First-principles data

r2SCAN+rVV10 gives the reaction Si-O + NH3 → Si-NH2 + H-O of one molecule with one Si-O bond in amorphous SiO2 with one OH group to six Si (modelled as Si36O75H6) (at one 1.62 Å bond picked for a low product, with the attacked Si bonded to 4 O, and the leaving O to 2 Si at an angle of 152° to the bond) (remark: barely checked against measurements; the glass is a bond-switching model; probably about 0.2 eV too low, to judge by coupled cluster on molecules) a ΔE‡ (relative to the separated gas molecule and glass) of 0.67 eV and an activation energy E_a from the lowest-energy pre-reaction state at the bond of 1.50 eV.
r2SCAN+rVV10 predicts that the reaction [C6H6N]* + MoO2Cl2 → Cl* + [C6H6N]MoO2Cl at a full inhibitor layer of aniline (bound by aniline + OH* → C6H6N* + H2O; 4.5 per nm²) on amorphous Al2O3 with 7.2 OH per nm² (1.11 nm² cell) (remark: not checked against measurements; from a constrained structure, not a true saddle; one patch of a glass that a learned potential made; the constraint may raise the top; the slab has a lower form) has a transition-state energy relative to the separated reactants of 0.98 eV and a ΔE‡ (from the adsorbed state) of 1.29 eV.
HSE06-D3(BJ)//r2SCAN+rVV10 gives the reaction O-H* + MoF6 → O-MoF5* + HF at a full inhibitor layer of bis(dimethylamino)dimethylsilane (bound by SiMe2(NMe2)2 + H* → SiC4H12N* + C2H7N; 2.1 per nm²) on a-SiO2 (4.1 OH/nm²) (1.45 nm² periodic slab model) (remark: not checked against measurements; its electronic state is in doubt; one patch of a glass that a learned potential made; the slab has a lower form) a transition-state energy relative to the separated reactants of 1.04 eV, a ΔE‡ (from the adsorbed state) of 1.55 eV and a ΔE, separated reactants → separated products of 0.28 eV.
rev-vdW-DF2//r2SCAN+rVV10 gives the reaction Hf(OiPr)4 → C12H27HfO4* + H* (by C-H scission; Hf(OiPr)4 = tetraisopropoxohafnium) at a full inhibitor layer of aniline (bound by aniline → C6H6N* + ½ H2; 1.9 per nm²), less one molecule per cell, on clean Ru(0001) surface (1.57 nm² periodic slab model) (remark: not checked against measurements) a transition-state energy relative to the separated reactants of -1.25 eV, a ΔE‡ (from the adsorbed state) of 0.84 eV, a ΔE‡ shift of the TS level by the inhibitor (inhibited − uninhibited, best site on each) of 0.80 eV and a reaction energy with the products still adsorbed, referenced to the separated reactants of -1.92 eV.
r2SCAN+rVV10 predicts that the reaction MoO2Cl2 → MoO2Cl* + Cl* at a full inhibitor layer of (dimethylamino)trimethylsilane (bound by SiMe3(NMe2) → SiC5H14N* + ½ H2; 2.0 per nm²) on clean W(110) surface (1.48 nm² periodic slab model) (remark: not checked against measurements) has a transition-state energy relative to the separated reactants of -4.30 eV and a reaction energy with the products still adsorbed, referenced to the separated reactants of -4.48 eV.
r2SCAN+rVV10 gives the reaction [C5H13O2Si]* + Ru(EtCp)2 → EtCp* + [C5H13O2Si]Ru(EtCp)* (Ru(EtCp)2 = bis(ethylcyclopentadienyl)ruthenium) at a full inhibitor layer of trimethoxy(propyl)silane (bound by Si(nPr)(OMe)3 + H* → SiC5H13O2* + CH4O; 2.3 per nm²) on hydroxylated m-ZrO2(-111) with 4.5 bridging OH/nm² (1.33 nm² periodic slab model) (remark: not checked against measurements; from a constrained structure, not a true saddle) a transition-state energy relative to the separated reactants of 4.57 eV and a ΔE‡ (from the adsorbed state) of 5.26 eV.
optB88-vdW//r2SCAN+rVV10 predicts that the reaction [C4H10O3P]* + Ru(tmm)(CO)3 → [C4H10O3P]Ru(tmm)(CO)2* + CO (Ru(tmm)(CO)3 = tricarbonyl(trimethylenemethane)ruthenium) at a full inhibitor layer of butylphosphonic acid (bound by BuPO3H2 + OH* → PC4H10O3* + H2O; 1.4 per nm²) on amorphous WO3 with 4.1 OH/nm² (model of the native oxide on W) (1.46 nm² periodic slab model) (remark: not checked against measurements; from a constrained structure, not a true saddle; its electronic state is in doubt; may be too low, as electrons probably enter the slab's coarsely sampled conduction band; one patch of a glass that a learned potential made) has a transition-state energy relative to the separated reactants of 1.09 eV and a ΔE‡ (from the adsorbed state) of 2.05 eV.
ωB97M-V//r2SCAN+rVV10 gives the reaction N-H* + Ru(EtCp)(NC4H4) → N-Ru(EtCp)* + pyrrole (Ru(EtCp)(NC4H4) = (ethylcyclopentadienyl)(pyrrolyl)ruthenium) at a full inhibitor layer of acetic acid (bound by AcOH + NH2* → C2H3O2* + NH3; 4.3 per nm²) on amorphous Si3N4 with 4.3 NH2 and 4.3 NH per nm² (1.16 nm² cell) (remark: not checked against measurements; its edge-sharing tetrahedra may be unusually reactive; one patch of a glass that a learned potential made; the slab has a lower form) a transition-state energy relative to the separated reactants of 1.46 eV, a ΔE‡ (from the adsorbed state) of 2.45 eV, a ΔE‡ shift of the TS level by the inhibitor (inhibited − uninhibited, best site on each) of 0.98 eV, a reaction energy with the products still adsorbed, referenced to the separated reactants of 0.74 eV and a ΔE, separated reactants → separated products of 2.03 eV.